Simulation summary

Co in place of one Ru atom in the top plane of the Ru(10-11) surface | RPBE on rescaled rev-vdW-DF2 geometries (remark: the same calculation in rev-vdW-DF2 missed its lab check on pure metals) | substitutional defect formation energy E_f (μ_Co from ferromagnetic bulk Co, μ_Ru from bulk Ru) 0.03 eV
Cu_Ti in the outermost atomic layer of Ti(0001) | RPBE on rescaled rev-vdW-DF2 geometries (remark: the same calculation in rev-vdW-DF2 missed its lab check on pure metals; magnetic, but relaxed without spin) | substitutional formation energy E_form (Cu supplied by solid copper, Ti removed to solid titanium) -0.44 eV | segregation energy ΔE_seg referenced to a like site 4.5 Å beneath the surface (negative values favour this site) -0.53 eV
substitutional Be on the Ru site in amorphous Ru72B28, averaged over sites | DFT (r2SCAN) (remark: not checked against measurements; a learned potential made the glass) | E_f of the substitutional defect relative to bulk Be and bulk Ru -0.57 eV
ferromagnetic Ni(111) with one Ni atom at a depth of 2.0 Å replaced by Sb | RPBE on rescaled rev-vdW-DF2 geometries (remark: the same calculation in rev-vdW-DF2 missed its lab check on pure metals) | formation energy of substitutional Sb on the Ni site relative to SbH3(g) − 3/2 H2(g) and ferromagnetic Ni(s) -0.96 eV | segregation energy ΔE_seg referenced to a like site 4.0 Å beneath the surface (negative values favour this site) 0.02 eV
Pd_W defect 5.1 Å beneath the Si-terminated surface of tetragonal WSi2(112) | RPBE on rescaled rev-vdW-DF2 geometries (remark: the same calculation in rev-vdW-DF2 missed its lab check on pure metals) | substitutional formation energy E_form (Pd supplied by solid palladium, W removed to solid tungsten) 1.23 eV
one hydrogen atom incorporated on the molybdenum sublattice of Mo3Si at 0.6 Å below the silicon-terminated (110) face, H against the vacancy wall, formation of the vacancy counted | r2SCAN+rVV10 on rescaled rev-vdW-DF2 geometries (remark: the same calculation in rev-vdW-DF2 missed its lab check on pure metals) | substitutional energy of H in place of Mo (H from ½ H2 gas, Mo to bulk Mo) 1.71 eV | segregation energy ΔE_seg referenced to a like site 4.1 Å beneath the surface (negative values favour this site) -0.53 eV
Zn in place of one Cu atom in the top plane of the Cu(100) surface | BEEF-vdW on rescaled rev-vdW-DF2 geometries (remark: the same calculation in rev-vdW-DF2 missed its lab check on pure metals) | substitutional formation energy E_form (Zn supplied by solid zinc, Cu removed to solid copper) -0.44 eV | segregation energy ΔE_seg referenced to a like site 5.4 Å beneath the surface (negative values favour this site) -0.20 eV
Zr in place of one Si atom 4.4 Å below the Co/Si-terminated CoSi(100) surface | rev-vdW-DF2 (remark: this method missed its lab check on pure metals; the clean slab may be magnetic) | substitutional formation energy E_form (Zr supplied by solid zirconium, Si removed to solid silicon) 1.32 eV
Sc_Si in the outermost plane of the mixed Mo/Si-terminated tetragonal MoSi2(110) surface | r2SCAN+rVV10 on rescaled rev-vdW-DF2 geometries (remark: the same calculation in rev-vdW-DF2 missed its lab check on pure metals) | substitutional formation energy E_form (Sc supplied by solid scandium, Si removed to solid silicon) -0.36 eV | segregation energy ΔE_seg referenced to a like site 4.5 Å beneath the surface (negative values favour this site) -1.59 eV
Pd on Zr's site in amorphous ZrB2, mean over sites | DFT (r2SCAN) (remark: not checked against measurements; a learned potential made the glass) | E_f of the substitutional defect relative to bulk Pd and bulk Zr 1.82 eV
Nb in place of one Rh atom 3.3 Å below the Si-terminated MnP-type RhSi(011) surface, axes b < a < c | BEEF-vdW on rescaled rev-vdW-DF2 geometries (remark: the same calculation in rev-vdW-DF2 missed its lab check on pure metals) | substitutional formation energy E_form (Nb supplied by solid niobium, Rh removed to solid rhodium) 1.65 eV
Nb_Ta in the outermost atomic layer of Ta(110) | rev-vdW-DF2 (remark: this method missed its lab check on pure metals) | substitutional formation energy E_form (Nb supplied by solid niobium, Ta removed to solid tantalum) -0.19 eV | segregation energy ΔE_seg referenced to a like site 4.6 Å beneath the surface (negative values favour this site) -0.18 eV